When an isolated pair of neutral Ag atoms (lowest electronic state found) is calculated with scalar-relativistic r²SCAN, the E(next) − E(lowest) for the electron configurations found at R = 0.45 Å is 0.18 eV, the E(next) − E(lowest) for the electron configurations found at R = 0.9 Å is 0.27 eV, the E(next) − E(lowest) for the electron configurations found at R = 1 Å is 0.01 eV, the E(next) − E(lowest) for the electron configurations found at R = 1.1 Å is 0.05 eV, the E(next) − E(lowest) for the electron configurations found at R = 1.2 Å is 0.18 eV and the E(next) − E(lowest) for the electron configurations found at R = 1.3 Å is 0.62 eV. We ran harmonic transition-state theory on r²SCAN+rVV10//rev-vdW-DF2 on the reaction Ta(NH2)Br* → Ta(NH2)* + Br* on N-terminated ε-TaN(10-11) (remark: the same calculation in rev-vdW-DF2 missed its lab check on barriers) and found that its log10 of the forward rate constant in s⁻¹ at 200 °C is 7.1, its log10 of the forward rate constant in s⁻¹ at 300 °C is 8.2, its log10 of the forward rate constant in s⁻¹ at 400 °C is 9.0 and its log10 of the reverse rate constant in s⁻¹ at 300 °C, per site at unit coverages is 9.6. When the Mo interstitial ($\mathrm{Mo_{i}}$) in tetragonal SnO is calculated with r²SCAN+rVV10 (remark: this charge state isn't settled), the QTAIM charge of the Mo atom with the defect in the +1 charge state is 1.41 e. When orthorhombic LiBaGe$_2$ (Pnma) (structure optimized with r2SCAN, axes chosen so that c > a > b) is calculated with LAK + Boltzmann transport with a constant mean free path (remark: the same calculation in r2SCAN missed its lab check; the mean Hall coefficient's sign depends on the scattering that is assumed; so anisotropic that a polycrystal's value can lie far from the mean), the ordinary R$_H$ (B ∥ a, B → 0, 295 K) is -3.35 ×10⁻¹⁰ m³/C, the ordinary Hall coefficient R$_0$ at 295 K in a weak field parallel to b (negative for electron-like carriers) is -3.26 ×10⁻¹⁰ m³/C, the low-field ordinary R$_H$ (295 K, H ∥ c) is -0.041 ×10⁻¹⁰ m³/C and the low-field ordinary Hall constant at 295 K, averaged over field directions (positive if hole-like) is -2.22 ×10⁻¹⁰ m³/C.